First-principles data

[PBE0-D3(BJ)] gaseous BHF2: molecular dipole = 0.90 D, E(HOMO) = -10.88 eV, calculated HOMO-LUMO gap = 10.40 eV, zero-point energy (ZPE) = 47.0 kJ/mol, standard-state entropy at 298 K = 245 J/(mol K)
[r2SCAN+rVV10] pseudomorphic vanadium on rhodium (110), 3 ML coverage (remark: the slab's magnetism may be an artefact): electron work function = 3.98 eV, shortest distance between the first layer and substrate Rh atoms = 2.48 Å, Bader partial charge per atom in the first layer = 0.72 e, layer-resolved Hirshfeld spin moment per atom of the top layer, absolute value = 1.84 μB, d-band center (ε_d) of the topmost layer relative to E_F = 0.80 eV
[r2SCAN on HSE06 geometries] β-Si3N4, Mn atom occupying a Si lattice site (Mn(Si)), charge 0, spin 3/2, about Cs symmetry, nucleus: Si with 4 N at 1.69 to 1.74 Å, 2.97 Å from the atom with the most spin, mean of 2 alike: site spin magnetisation (Voronoi-cell integration) = 0.019 electrons
[rev-vdW-DF2] gaseous Zn2Cl4 in the saturated vapor over solid ZnCl2, framework structure, space group Pna21, 4 formula units per primitive cell (remark: this method missed its lab check on differences between like compounds; melting and decomposition are ignored; this functional's sublimation energies depend on the pseudopotentials): y_i at T_sat(1 Torr) = 0.0029
[one-shot HSE06 on r2SCAN+rVV10 orbitals and geometries] free-standing (001) slab of polar orthorhombic (Pca21) Hf0.5Zr0.5O2 with 6 cation layers, [001] polar axis, layer-by-layer Hf/Zr ordering, NH3 adsorption on both faces (2 per face per 26 Å²), faces assigned by as-cut polarity (remark: not checked against measurements; the film left that phase as it relaxed, and what it became depends on the search; rough, as the bare film leaves this phase): [E(slab + n NH3) − E(bare slab) − n E(NH3)]/n = -0.632 eV
[ωB97X-D3(BJ)] gaseous InMe(NCO)⁺, singlet, cation of: (isocyanato)(methyl)indium: Hirshfeld atomic charge of In = 1.06 e, total Hirshfeld charge of the methyl group = 0.10 e, Hirshfeld charge on the isocyanato ligand = -0.16 e
[r2SCAN-D4/SMD//B3LYP-D4] aqueous reaction with reactants H2O and Si(OH)3(CH2SiH3) and products SiH3(CH3) and Si(OH)4, purely implicit solvation in pure water, undissociated molecules at 1 M (remark: checked against only a few measurements): change in Gibbs energy on reaction at 25 °C = -100.4 kJ/mol
[ωB97M-V//ωB97X-D3(BJ)] gas-phase cleavage of the parent ion ClCO⁺ into the fragment ion CCl⁺ and atomic O (remark: not checked against measurements): 0 K dissociation energy = 7.73 eV
[LAK on r2SCAN geometries] low-density a-InGaZnO4 model with ρ = 5.53 g·cm⁻³, Zn atom (bonded to 4 O; 2.89 Å from the defect) at interstitial H (charge -1; as a hydroxyl; nearest metals Ga at 2.4 Å, In at 2.8 Å, In at 2.8 Å, Ga at 2.9 Å and Zn at 2.9 Å) (remark: such values missed their lab check; a learned potential made the glass; it may ionize in a larger cell; metals trap two of the electrons, and in HSE06 such forms are almost never as stable as charge +1; includes a lasting rearrangement of the glass; the sign means little, as η is near 1): QCC C_Q for Zn-67 = 18.9 MHz
[TASK on r2SCAN+rVV10 geometries] short-circuited MoN(0001)/Hf0.5Zr0.5O2(111)/MoN(0001) capacitor with a polar Pca2_1 film and N-terminated electrodes, 6-cation-layer film, cation-ordered, MoN electrodes (NiAs structure) strained to the film's lattice, monodomain, sharp interfaces, polarization referenced to the cubic fluorite phase (remark: the same calculation in r2SCAN+rVV10 missed its lab check; the electrode is strained by up to 5.4%; an electrode reconstructed; includes any change in the interface's bonding): ferroelectric modulation of the electron barrier height (polarisation away from minus towards the electrode) = 0.32 eV
[ωB97X-D3(BJ)] gaseous GaMe3(PMe3), name: trimethyl(trimethylphosphine)gallium: r(Ga-C) (center to ligand) = 2.000 Å, gallium–phosphorus distance = 2.449 Å, angle between two Ga–C bonds = 117 degrees, C–Ga–P valence angle = 100 degrees
[PBE0-D3(BJ) on r2SCAN+rVV10 geometries] amorphous TiSi2O6, reaction Ti-O + H2O → Ti-OH + H-O of one molecule with one Ti-O bond, at one 1.81 Å bond picked as typical, with the attacked Ti bonded to 4 O, and the leaving O to 1 Si and 1 Ti at an angle of 155° to the bond (remark: barely checked against measurements; a learned potential made the glass; other bonds change too; probably about 0.2 eV too low, to judge by coupled cluster on molecules; the search is unsure in glasses with a metal; the attacked bond doesn't fully break): ΔE‡ relative to the molecule's lowest minimum beside the bond = 0.76 eV
[r²SCAN] interstitial H at the Σ3 (112)[1-10] symmetric tilt grain boundary in CsCl-type RuAl, 1.15 solute atoms per nm² (remark: not checked against measurements): segregation energy relative to the equivalent site in bulk RuAl (negative if bound), most stable site = -0.28 eV
[r2SCAN+rVV10] one Na atom on free-standing monolayer 1T-HfS2 with one S vacancy in the upper face (remark: not checked against measurements): penetration barrier from above, relative to the landing site = 3.53 eV, bottom-to-top penetration barrier (E_b) from the as-landed adsorbed state = 3.50 eV
[RPBE] Rh self-diffusion along the coincidence interface of Rh(111) with Ta-terminated WC-type TaN(0001), matched at 16:13 surface cells, rotated by 13.9°, TaN strained by 1.5% and 1.5% (remark: the same calculation in r2SCAN missed its lab check; an idealized interface): V_Rh formation energy = 1.26 eV, energy of formation of a Rh self-interstitial = 4.30 eV
[r2SCAN+rVV10//rev-vdW-DF2] dissociation of adsorbed CH3CHCHCH2 into adsorbed CH2CHCHCH2 and H on Rh(111) (remark: not checked against measurements; the slab's lower magnetic state isn't used): Δ_rE for separately adsorbed species = -0.31 eV
[RPBE] V_Ru on the Al/Ru-terminated (112) surface of Os2Al3-type Ru2Al3, most stable bulk-truncated termination (remark: the same calculation in r2SCAN missed its lab check on pure metals' adatoms; this ideal face wouldn't be stable in equilibrium; uses lower magnetic states in which it wasn't relaxed): migration energy along [-110] = 2.02 eV
[ωB97M-V//ωB97X-D3(BJ)] reactant complex of the gas-phase abstraction Ru(C2H5)Cp(CO)2 + H → Ru(C2H4)Cp(CO)2 + H2, doublet spin state (remark: not checked against measurements): enthalpy minus the summed enthalpies of the isolated reactants, all at 298 K = 0.6 kJ/mol
[binary-encounter-Bethe (BEB) theory on Hartree-Fock orbitals with an ωB97M-V threshold] gaseous Nb(O)H3, name: trihydridooxoniobium (remark: not checked against measurements; Hartree-Fock's electronic state may differ from DFT's): total cross section for ionization by electron impact at 12 eV = 0.0529 Å², total cross section for ionization by electron impact at 15 eV = 0.883 Å², total cross section for ionization by electron impact at 20 eV = 2.70 Å², total cross section for ionization by electron impact at 30 eV = 4.95 Å², total cross section for ionization by electron impact at 50 eV = 6.58 Å², total cross section for ionization by electron impact at 70 eV = 6.97 Å²
[RPBE//rev-vdW-DF2] dissociation of adsorbed BHN(CH3)2 into adsorbed BN(CH3)2 and H on Mo(110): barrier height from the adsorbed reactant to the transition state = 0.33 eV
[ωB97X-D3(BJ)] gaseous IrOCl⁻, doublet, anion of: chlorooxoiridium (remark: a ground state's spin is unsure): zero-point energy correction = 0.088 eV
[PBEsol ΔSCF on r2SCAN+rVV10 geometries] amorphous SiO2 with 4.1 Si-CH3 groups/nm², P atom (in a molecule with no bond to the surface; bonded to 3 O and C) of intact adsorbed BuPO3H2, adsorbate coverage of 0.69 per nm² (remark: its lab check passed, but had no case like this; one small patch, and a learned potential made the glass): P 2p3/2 XPS binding energy referred to the vacuum level of the surface before adsorption and calibrated to a single measured peak = 137.68 eV
[HSE06 on r2SCAN+rVV10 geometries] 180° domain boundary on (10-10) in wurtzite AlP, zigzag IDB*, +3% biaxial strain in the c-plane (remark: not checked against measurements; small changes of the gap are unreliable): calculated band-gap energy (of a single domain, on the supercell's k-mesh) = 2.44 eV, calculated band-gap energy (with the walls, on the supercell's k-mesh) = 2.35 eV, valence band edge relative to the single-domain value = 0.07 eV, CBM shift with respect to the single domain = -0.03 eV
[r2SCAN+rVV10] NiCl2(10-14), reaction Ni(CH3)* + Cl* → Ni vacancy + NiCl(CH3)(g) at a top Ni atom (originally bonded to 5 Cl), periodic surface cell, 1.44 nm² in area (remark: not checked against measurements; another spin state is close in energy): energy change on desorption of the etch product = 2.75 eV
[ωB97M-V//PBE0-D3(BJ)] gas-phase reaction SnCl3(OMe) → SnCl3 + OMe (remark: not checked against measurements): bond dissociation enthalpy, ΔH_298 = 293.9 kJ/mol, Δ_rG (298 K, 1 bar) = 245 kJ/mol, Δ_rG (500 K, 1 bar) = 210 kJ/mol, Δ_rG (700 K, 1 bar) = 176 kJ/mol
[HSE] sinoite (Si2N2O), N-site vacancy neighboring an Al atom occupying a Si lattice site (V(N)–Al(Si)), charge -1, spin 1/2, about C1 symmetry, nucleus: N with 3 Si at 1.70 to 1.74 Å, 1.74 Å from the atom with the most spin: p-orbital spin population in the atom's PAW sphere = 0.025 electrons
[r2SCAN+rVV10] HBr/TiN(100), clean surface, coverage 0.86 per nm², reacted: split into Br (on Ti) and H (on Ti), 1 Br-H bond opened (remark: this method missed its lab check; other products may be lower): reactive adsorption energy relative to the gas-phase molecule (negative = exothermic) = -1.90 eV
[r²SCAN] MoP in P-6m2, free-standing (0001) nanofilm (thickness 1.75 nm), 11 atomic layers, Mo-terminated on both sides, ordered N adlayer of 5.5 atoms/nm² on the top surface (remark: this method missed its lab check on elements' work functions): WF (avg. of top and bottom faces) = 4.49 eV
[r2SCAN+rVV10//rev-vdW-DF2] elementary step CH3CH2CH* + * → CH3CH2C* + H* on Al3Ti(110) with Al termination (remark: the same calculation in rev-vdW-DF2 missed its lab check): barrier height from the adsorbed reactant to the transition state = 0.54 eV
[LAK + Boltzmann transport with a constant mean free path] rhombohedral Ni3S2, DFT-r2SCAN optimised crystal structure (remark: the same calculation in r2SCAN missed its lab check): Hall carrier density at 295 K from the absolute value of the average Hall coefficient = 5.96 ×10²² cm⁻³, μ_H(295 K) per nm of mean free path = 0.604 cm2/V·s
[r²SCAN] 3C-SiC (F-43m) containing 3.0×10²¹ cm⁻³ of substitutional N_C (6.25% of the C sublattice), periodic dopants in charge state q = 0, undoped lattice parameters from r2SCAN, w/o SOC (remark: not checked against measurements): doped-to-undoped band velocity ratio at the Fermi surface, corrected for supercell band folding = 1, spectral weight retained by the unfolded band at E_F = 96 %, N band character at E_F = 3.2 %, fraction of the band on the replaced host atom prior to doping, at the Fermi surface = 1.5 %
[r²SCAN] ScPt2In in Fm-3m, r2SCAN structure (remark: the lattice has imaginary phonons at 295 K in one or more functionals): Fermi velocity averaged over the Fermi surface = 8.18 ×10⁵ m/s